Crystal & System & Method & Remark & Solute segregation energy, referenced to a substitutional site in bulk Rh (negative values favour segregation) [eV] \\
\hline
Ta at the Σ9 (114)[1-10] symmetric tilt grain boundary in fcc Rh & substituting for Rh 3.4 Å from the boundary plane, one solute atom per 1.23 nm² & r2SCAN & this method missed its lab check & -0.11 \\